First-principles data

Nb4ReMo [P2/m] by GGA-PBEsol → cell parameter a 4.522 angstrom, b 4.519 angstrom, c-axis lattice parameter 5.348 angstrom, ρ 10.96 g cm⁻³, mean NN distance 2.749 angstrom, average bond length from Re to its 8 closest atoms 2.750 angstrom
Ag3 Au8 In2 [Cmmm, No. 65], (110)-oriented surface, 21.0 Å thick by HSE (remark: doubtful: it includes the strain energy of another functional's geometry) → E_surf 0.73 J/m2